Q: What does PBE give for a neutral silicon-site vacancy (site 5 of 5) in ordered WGe0.25Si1.75 (Amm2) (24-atom supercell)?
A: The DOS within ~0.4 eV of EF is 0.327 states/eV per atom.

Q: What does PBEsol give for a (100) slab of Al2Cd (around 7 Å thick, {110} surface in the parent cubic setting, substitutional Zn on the outermost Cd sites)?
A: The workfunction is 4.23 eV.

Task: estimate the rSCAN result for the (11-20) surface of ScAlN2 (R-3m) (9.1 Å film).
Answer: theoretical electronic band gap 1.28 eV

Task: estimate the EAM (force field) result for Ni3Co3Fe2 (Pmmm).
Answer: bulk elastic modulus 161 GPa

Task: estimate the PBEsol result for the (110) surface of YScInN3 (I4mm) (9.4 Å film).
Answer: specific surface energy 0.97 J/m2

Task: estimate the PBEsol result for chalcopyrite InCuS2(110) surface (7.8 Å thin film).
Answer: IP 5.14 eV
When InCuS2 (I-42d) is measured, the ionisation energy is 5.05 eV.

Task: estimate the PET-OMat-S (machine-learned potential) result for Co2Rh (P3m1).
Answer: G_VRH 104.2 GPa, Hill Young's modulus EH 260.0 GPa, elastic stiffness constant C11 328.4 GPa, elastic stiffness constant C12 103.9 GPa, elastic stiffness constant C13 84.25 GPa and elastic stiffness constant C33 344.6 GPa

Task: estimate the optB88-vdW result for a neutral silicon-on-nickel antisite in NiSi (Pmmn) (32-atom supercell).
Answer: DOS within ~0.4 eV of EF 0.362 states/eV per atom

Q: What does PBEsol give for a neutral lutetium-site vacancy in fluorite-type LuH2 (Fm-3m) (24-atom supercell)?
A: The DOS within ~0.4 eV of EF is 0.196 states/eV per atom.

Task: estimate the WC result for a nitrogen-for-oxygen substitution (site 2 of 2) in AlGa2ScO6 (R3) (doped with 16.7% nitrogen).
Answer: net spin magnetic moment per cell 1 μ_B and maximum site-projected spin moment 0.494 μ_B

Task: estimate the PBE result for a neutral Mg vacancy (site 1 of 3) in Mg3Zn4O7 (R3m) (42-atom cell).
Answer: net spin magnetic moment per cell 1.957 μ_B and maximum site-projected spin moment 0.328 μ_B

Task: estimate the PBEsol result for a neutral Sn-on-Pd antisite (next to 3 Ag, 3 Pd and 5 Sn) in Pd2AgSn2 (P3m1) (30-atom cell).
Answer: DOS within ~0.4 eV of EF 0.327 states/eV per atom